First-principles data

With rev-vdW-DF2, we obtain for Sb_Mg (site 1 of 3) in rhombohedral Mg3 Mo1 O6 (space group R3) (1 in 21) (remark: doubtful: it includes the strain energy of another functional's geometry) a substitution energy of 5.35 eV. With PET-OMat-S (machine-learned potential), we obtain for P substituting for C (next to 1 Si, 2 Ti and 1 W) in WTi2SiC4 (space group Pm) (1 in 16) a substitution energy of 0.01 eV. With SevenNet-l3i5 (machine-learned potential), we obtain for As_S (site 1 of 4) in trigonal Hf4 S4 Se3 Te1 (space group P3m1) (1 in 12) (remark: doubtful: it includes the strain energy of another functional's geometry) a substitution energy of 2.24 eV. With PET-MAD-S 1.6 (machine-learned potential), we obtain for Al substituting for Sn (site 1 of 2) in HfSn2Pt2S10 (space group P3m1) (1 in 6) (remark: doubtful: it includes the strain energy of another functional's geometry) a substitution energy of -0.90 eV. With MACE-MPA-0 (machine-learned potential), we obtain for La_Ta (site 1 of 2) in 6R-tantalum diselenide (space group R3m) (1 in 8) (remark: doubtful: it includes the strain energy of another functional's geometry) a substitution energy of -0.14 eV. With DFT-r2SCAN, we obtain for Ta substituting for V in Sr3V2O8 (space group R-3m) (1 in 4) a substitution energy of -0.31 eV. With DFT-HSE06, we obtain for Sn_Si in cubic Co2 Fe1 Si1 (space group Fm-3m) (1 in 8) a substitution energy of 1.75 eV. With DFT-HSE06, we obtain for Nb_Zr in rhombohedral N2 Y1 Zr1 (space group R-3m) (1 in 7) a substitution energy of 1.67 eV. With MACE-MPA-0 (machine-learned potential), we obtain for P_S (site 1 of 2) in rhombohedral Hg1 S4 Te2 Zn5 (space group R3) (1 in 8) a substitution energy of 1.18 eV. Calculations on Pb_Si in triclinic S1 Si1 Te1 (space group P-1) (1 in 12) with OFR2 (remark: doubtful: it includes the strain energy of another functional's geometry) yield a substitution energy of 0.99 eV. With r2SCAN+D3(BJ), we obtain for Bi_Ge in tetragonal germanium diselenide (space group I-42d) (1 in 16) a substitution energy of 1.27 eV. With r2SCAN+rVV10, we obtain for P substituting for Se (site 5 of 5) in Ga5Al3Te3Se5 (space group P3m1) (1 in 15) a substitution energy of 1.50 eV.